Within PBEsol, CsRbPbCd2Se4 in Cm is found to have a mean electron effective mass of 0.45 electron masses.
Within r²SCAN+rVV10, a sheet of GeAs2Te4 in R-3m (2 layers) is found to have a mean electron effective mass of 0.05 electron masses.
Within HSE06, CsRhSe2 in R3m is found to have a mean electron effective mass of 0.37 electron masses.
Within HISS, an ultrathin sheet of BaBi2O4 in R-3m (2 layers) is found to have a mean electron effective mass of 1.29 electron masses.
Within WC, KTlSe3 in Cmc2_1 is found to have a mean electron effective mass of 0.26 electron masses.
KLiCrO4 in I-4 was studied in HLE16 (remark: doubtful), where its mean electron effective mass equals 8.63 electron masses.
Within GAM, ScGaAl8N10 in C2/m (remark: doubtful) is found to have a mean electron effective mass of 0.62 electron masses.
Within EV93, ZrPtSe4 in C2/m (remark: doubtful) is found to have a mean electron effective mass of 0.57 electron masses.
YGaI4 in C2/m was studied in r2SCAN (remark: doubtful), where its mean electron effective mass equals 0.90 electron masses.
Within r²SCAN+D3(BJ), Rb2In2As2O in C2/m is found to have a mean electron effective mass of 0.17 electron masses.
Within r2SCAN, RbLiCd3O4 in Cm is found to have a mean electron effective mass of 0.26 electron masses.
Within HSE06, TiV7O16 in P1 is found to have a mean electron effective mass of 1.13 electron masses.